- Zr₃MoRu₂Si₃ in Cm, Hf substituting for Zr (site 1 of 2), 1/9 substitution: r²SCAN lattice parameter a 6.958 Å, lattice parameter b 11.86 Å, c-axis length 3.500 Å, average bond length at the dopant site (11 nearest neighbors) 2.868 Å, change in cell volume per atom -0.285 %
- manganese disilicide(001) surface in I4/mmm, film 14.6 angstroms in thickness: GGA-PBEsol theoretical bandgap energy 0.00 eV